Computed values

N3≡Ga• dangling bond near the SiO2/Al0.25Ga0.75N polar-face interfaces, 0.6 Å into the Al0.25Ga0.75N from interface 1, the metal face, (0001), of Al0.25Ga0.75N against SiO2, total charge 0, reaction: among the atoms of Ga-H + NH3, a step that breaks Ga-H, Ga-O and N-H and forms Al-N, Al-H, Ga-O and H-H / hybrid DFT (HSE06) (remark: one path at one site in one model; a more direct path may be much lower; the H2 is bound to the site; not checked against measurements) / transition-state energy relative to the isolated neutral passivated site and gas-phase NH3 0.41 eV